PBE predicts that cubic ordered GaSb0.75P0.25 [P-43m] has a theoretical density of 5.123 g/cc, an avg. NN distance rNN of 2.537 Å, a lattice parameter a of 6.026 Å and a Sb-site bond length averaged over the 4 nearest neighbours of 2.662 Å.